Computed values

With r2SCAN, we obtain for ReV₄ (space group R3̄m) a σ_abs/V for a small spherical nanoparticle in water at λ = 400–700 nm of 10 μm²/μm³ and a σ_abs/V for a small spherical nanoparticle in water at λ = 700–1350 nm of 4.5 μm²/μm³.